Calculated properties

Si2GeSn (space group P3m1), In(Si) defect (next to 1 Ge and 3 Sn), doped with 5.56% indium; r2SCAN; density of electronic states g(E) within roughly 0.4 eV on either side of the Fermi level 0.102 states/eV per atom